SCAN run on GeSSe, neutral S-site vacancy in a sheet, 36-atom cell (remark: doubtful) finished: work function φ = 5.46 eV
PBEsol run on Co2B, (101) film, about 8 Å thick finished: work function φ = 4.81 eV